Calculated properties

When ScTaB4 (No. 71) is calculated with r²SCAN+rVV10, the net magnetization is 0.0 μB/atom.

When BaO3 (No. 41) is calculated with r2SCAN meta-GGA, the net magnetization is 0.0 μB/atom.